DFT results

Task: estimate the transition-state theory on optB88-vdW//r2SCAN+rVV10 (no better than guessing on published processes) result for the initial uptake of bis(cyclopentadienyl)dimethylhafnium after the inhibitor (dimethylamino)trimethylsilane (100 Pa; a layer with a one-molecule gap in each cell wherever it stays) on clean W(110) compared with amorphous SiO2 with an OH density of 4.1 nm⁻² (precursor pressure of 10 Pa) (remark: r2SCAN+rVV10 missed its lab check on sticking probabilities; first steps on ideal surfaces, not a film's selectivity; one patch of a glass that a learned potential made; the slab has a lower form; this approach missed its lab check on selectivity; uptake on SiO2 is rough; uptake on W(110) may be too high).
Answer: log10 of the ratio of the uptake rate on W(110) to that on SiO2 at 150 °C 7.5